crystal & symmetry & system & functional & displacement of surface sulfur atoms away from the middle of the slab [angstrom] & displacement of surface selenium atoms away from the middle of the slab [angstrom] \\
\hline
V4SiSe4S4 & F-43m & (110) surface, ending in half a plane of Se2S2 over V, V2SiSe2S2, V and Se2S2 & r²SCAN & -0.10 & -0.09 \\